DFT results

monoclinic Ga₂O₃, point defect Zr_Ga, minimum-energy configuration at every charge state | HSE06 (remark: not checked against measurements) | charge-state +1 relaxation volume, Fermi level pinned to the valence band edge 8.3 Å^3 | relaxation volume in charge state +1 with the Fermi level at the conduction band minimum 15.7 Å^3 | formation energy shift per percent of tensile biaxial (001) strain, q = +1, at EF = EV -137 meV/% | strain sensitivity of the charged-state formation energy at the VBM, q = +1, uniaxial tensile stress along [100], signed per unit tensile strain -23 meV/%
gaseous ZnCl(OEt), name: chloro(ethoxo)zinc | ωB97M-V//ωB97X-D3(BJ) (remark: not checked against measurements) | vertical ionisation energy (VIE) 9.87 eV | IE_ad 9.48 eV | adiabatic electron affinity (AEA) 0.77 eV | vertical detachment energy of the anion 2.13 eV
reaction Ru(EtCp)(dmpd)* + O* → Ru(cyclo[C(CH2CH3)CCHCHCH])(dmpd)* + OH* on Ru(10-15), dmpd: 2,4-dimethylpentadienyl | RPBE//rev-vdW-DF2 (remark: the barrier may be far too high, as the path may not begin at the reactant's lowest pose) | energy barrier measured from the isolated adsorbed reactants 2.24 eV
the gas-phase protolysis Rh(CH2CHCH2)3 + HI → Rh(CH2CHCH2)2I + CH3CHCH2 | PW6B95-D3(BJ)//ωB97X-D3(BJ) (remark: the same calculation in ωB97M-V missed its lab check on activation energies) | enthalpy of activation at 298 K (singlet pathway, from separated reactants) 22.7 kJ mol⁻¹
TaSi2 [P6222], Sn on Si's site at the stacking fault on (0001), with a shift of 1/6[2-1-10] | RPBE on r2SCAN geometries (remark: not checked against measurements) | E_seg at the site nearest the fault plane, negative for binding -0.140 eV | minimum segregation energy among sites near the fault, negative if attractive -0.317 eV
gaseous BCl2(NH2), name: aminodichloroborane | r2SCAN-D4//ωB97X-D3(BJ) (remark: not checked against measurements; the ion is at best metastable; a dipole-bound anion wouldn't show in this basis) | adiabatic electron affinity (AEA) -0.49 eV
Bi solute at the Σ9(221)[11̄0] STGB in fcc Cu, solute replacing Cu at 2.7 Å from the GB plane, coverage of 1 atom per 0.77 nm² | r²SCAN (remark: this method missed its lab check) | solute segregation energy, referenced to a substitutional site in bulk Cu (negative values favour segregation) -0.20 eV
dissociation of gaseous Sc(SiH₃)Cl₂ into ScCl₂ and SiH₃ | ωB97M-V//ωB97X-D3(BJ) (remark: not checked against measurements) | dissociation energy at 0 K 2.35 eV
clean Ir(111), reaction Co(C5H5)(CO)* → Co(C5H5)* + CO* (further dissociation; following CoCp(CO)2 → Co(C5H5)(CO)* + CO*; the grafted Co is bonded to three Ir of the surface), slab model with a 1.02 nm² lateral cell | RPBE//r2SCAN+rVV10 (remark: not checked against measurements; a structure isn't fully relaxed; other bonds change too; the saddle may be that of another motion) | activation barrier relative to the start of the reaction pathway -0.02 eV | max(Ej − Ei) over all states i and later states j of the reaction path 0.01 eV
interstitial H near the interface of Al2O3 on As-terminated In0.5Ga0.5As(001), 1.3 Å into the In0.5Ga0.5As from interface 2, the lower As-terminated (001) face of In0.5Ga0.5As against Al2O3, bonded to 1 As at charge +1, bonded to 1 As at charge -1 | HSE06 (remark: one site in one model; a charge may be bound only by the small cell; this method missed its lab check) | A_iso(75As) of the atom with the highest spin population, q = 0 31.6 MHz
Ir1 Sn2 [Fm3̄m], r2SCAN lattice parameters and atomic positions | r2SCAN + SOC + Boltzmann transport with a constant relaxation time (remark: the same calculation in r2SCAN missed its lab check on Hall coefficients for a constant mean free path) | low-field Hall coefficient R0 at T = 295 K 3.62 ×10⁻¹⁰ m³/C
TiCl₄ adsorbed on a clean amorphous HfO₂ surface, associative (non-dissociative) adsorption at 0.84 nm⁻² | rev-vdW-DF2//r2SCAN+rVV10 (remark: not checked against measurements; partly dissociated, with a bond stretched by over 18%; one small patch, and a learned potential made the glass) | E_ads (negative for stable adsorption) -2.67 eV